Formula, Symmetry, System, Theory, Result
Fe2Co2Pd3Ni, "P2/m, No. 10", "point defect Pb_Pd (next to 4 Co, 4 Fe and 4 Pd), substitution level 1/12", BEEF-vdW, N(E) within ~0.4 eV of E_F 0.965 states/eV per atom; spin polarization around the Fermi energy -69.24 %; net spin magnetic moment per cell 42.83 Bohr magnetons; max. atomic spin moment m_s 2.880 Bohr magnetons
Zn4In4Ga3Ge, "P1, No. 1", -, GGA-PBEsol, N(E) within ~0.4 eV of E_F 0.347 states/eV per atom; mixing enthalpy with respect to C2/m ZnInGa and C2/m ZnInGe -0.987 meV per atom
Y5Ge3C, "P63/mcm, No. 193", "point defect As_Ge, substitution level 1/12", HSE, N(E) within ~0.4 eV of E_F 0.372 states/eV per atom
Sr2MgPd4Si3, "P-4m2, No. 115", -, r2SCAN+rVV10+SOC, N(E) within ~0.4 eV of E_F 0.490 states/eV per atom
SrMg2Sn4, "P-1, No. 2", "point defect V_Mg⁰, calculated in a cell of 28 atoms", r2SCAN+SOC, N(E) within ~0.4 eV of E_F 0.339 states/eV per atom
NbVMo8Si6, "C2, No. 5", -, TM, N(E) within ~0.4 eV of E_F 0.633 states/eV per atom
Sc2PdGa3, "P63/mmc, No. 194", "point defect H_i⁰, calculated in a cell of 36 atoms", r2SCAN+D3(BJ)-ATM, N(E) within ~0.4 eV of E_F 0.683 states/eV per atom
Zr2InN MAX phase, -, "point defect B_N, substitution level 1/8", HSEsol, N(E) within ~0.4 eV of E_F 0.319 states/eV per atom